Simulation summary

wurtzite GaN [P6<sub>3</sub>mc, #186], Sc<sub>Ga</sub>–Li<sub>Ga</sub>, charge q = 0, electron spin 1, symmetry ≈ Cs by DFT-HSE06 -> net spin magnetization summed over all Ga sites -0.04 electrons, net spin magnetization summed over all Li sites 0.06 electrons, net spin magnetization summed over all N sites 1.97 electrons, net spin magnetization summed over all Sc sites 0.01 electrons
zinc-blende GaP [F-43m, #216], Si<sub>Ga</sub>–O<sub>P</sub>, defect charge -1, electron spin 1/2, point symmetry ~C1 by r²SCAN on HSE06 geometries (remark: this charge is never the stable one) -> net spin magnetization summed over all Ga sites 0.58 electrons, net spin magnetization summed over all O sites 0.03 electrons, net spin magnetization summed over all P sites 0.39 electrons, net spin magnetization summed over all Si sites 0.01 electrons
InGaZnO<sub>4</sub> [P2/m, #10], W<sub>Ga</sub> center, row-ordered Ga/Zn, charge state +1, S = 1, approximately Cs symmetry by PBEsol on HSE06 geometries -> net spin magnetization summed over all Ga sites 0.09 electrons, net spin magnetization summed over all In sites 0.08 electrons, net spin magnetization summed over all O sites 0.66 electrons, net spin magnetization summed over all W sites 1.10 electrons, net spin magnetization summed over all Zn sites 0.07 electrons
monoclinic Ga<sub>2</sub>O<sub>3</sub>, V<sub>O</sub>–Li<sub>Ga</sub>, charge +2, spin 1, on the Ga site with 4 O at a mean 1.84 Å and the O site with 3 Ga at a mean 1.91 Å, about Cs symmetry by r²SCAN on HSE06 geometries -> net spin magnetization summed over all Ga sites -0.05 electrons, net spin magnetization summed over all Li sites -0.01 electrons, net spin magnetization summed over all O sites 2.06 electrons